Calculated properties

When NiAg2Al3 intermetallic (space group P4/mmm) (+0.75% biaxial strain in the (001) plane) is calculated with revTPSS, the theoretical band gap is 0.0 eV.
When GeSi3 (space group P21/m) is calculated with WC, the volume is 21 Å³/atom.
We ran PBEsol on HfZr2CN2 (space group Imm2) (+1.8% shear strain between [010] and [100]) and found that its mean distance to the nearest neighbour is 2.274 Å, its shortest distance from Hf to its first shell of neighbours is 2.257 Å and its longest distance from Hf to its first shell of neighbours is 2.284 Å.
We ran PBEsol on Cd4S3Se (space group R-3m) and found that its density is 6.349 g/cm³, its mean distance to the nearest neighbour is 2.723 Å, its lattice constant a is 3.863 Å, its lattice constant c is 37.94 Å and its mean distance from the Cd site to its 6 nearest neighbours is 2.734 Å.
When the lithium vanadium oxide LiV2O4 (space group P21/m) is calculated with PBE+rVV10L, the density of states within about 0.4 eV of the Fermi level is 0.512 states/eV per atom, the spin polarisation near the Fermi level is 90.46 % and the largest spin moment on one atom is 1.384 μB.
When an isolated sheet of SnGeBi4Te8 is calculated with r2SCAN (remark: doubtful), the ionization energy is 5.4 eV.
When tetragonal PbTiO3 (space group P4mm) is calculated with r2SCAN, the hole mass (harmonic mean over directions) is 0.495 m_e.
When the vanadium silicide VSi (space group Cmmm) is calculated with PBE, the lowest optical phonon at the zone centre (negative if imaginary) is -55.55 cm⁻¹.
We ran rev-vdW-DF2 on the bismuth ruthenium oxide BiRuO3 (space group P4mm) (at 5 GPa) and found that its lattice constant a is 4.017 Å, its lattice constant c is 3.853 Å, its density is 9.562 g/cm³, its mean distance to the nearest neighbour is 2.059 Å, its shortest distance from Ru to its first shell of neighbours is 1.921 Å and its longest distance from Ru to its first shell of neighbours is 2.033 Å.
When AgNO2 (space group Imm2) (-1.2% uniaxial strain along [100]) is calculated with HSE06@PBE, the theoretical smallest direct gap is 3.245 eV.
We ran LDA on Zn4SeTe3 (space group P4mm) and found that its lowest optical phonon at the zone centre (negative if imaginary) is 26.95 cm⁻¹.
We ran r2SCAN on ε-TiH2 (-0.8% biaxial strain in the (001) plane) (remark: without LO-TO splitting) and found that its top optical phonon is 1402 cm-1.